Compound, Symmetry, System, Method, E_surf [J/m²]
ZrTiVN3, P3m1, "(11-20) facet, 9.1 Å thick", MACE-MPA-0 (machine-learned potential), 1.96
HfZr2N3, P-3m1, "(10-10) facet, 11.1 Å thick", PET-OMAD-S (machine-learned potential), 2.79
RhAl3, P4/mmm, "(110) surface, 10.1 Å film", GGA-PBEsol, 1.68
W3Mo2, Fmmm, "(010) facet, 4.5 Å thick", EAM (force field), 2.40